Computed values

compound & symmetry & method & remark & ΔH$_{mix}$ relative to SrS (Fm$\bar{3}$m) and BaS (Fm$\bar{3}$m) [meV/atom] \\
\hline
SrBa$_{3}$S$_{4}$ & Pm$\bar{3}$m & LDA & doubtful: it includes the strain energy of another functional's geometry & 24.73 \\
Sr$_{3}$BaS$_{4}$ & Pm$\bar{3}$m & HSE06 & doubtful: it includes the strain energy of another functional's geometry & 28.98 \\